* short-circuited Mo(110)/wurtzite Al₀.₆₇Sc₀.₃₃N(0001)/Mo(110) capacitor, 8 cation planes thick, ordered alloy with zigzag chains of the rarer cation, bcc Mo strained to fit the film, abrupt single-domain model, with 1/3 H added for each outermost cation at its top interface, polarized away from the top interface, at the interface that the polarization points away from: r2SCAN+rVV10 (remark: not checked against measurements) 2D density of H(film)···Mo(electrode) close contacts 10.9 per nm², closest H(film)···Mo(electrode) contact 1.82 Å, average length of interfacial contacts between H atoms of the film and Mo atoms of the electrode 1.87 Å, 2D density of N(film)···Mo(electrode) close contacts 18.1 per nm², closest N(film)···Mo(electrode) contact 2.08 Å, average length of interfacial contacts between N atoms of the film and Mo atoms of the electrode 2.37 Å